Simulation summary

a learned potential gives Mo<sub>7</sub>Mn [No. 229] a height above the crystal of the lowest other structure that a search finds, as a learned potential alone relaxes both of -16 meV per atom.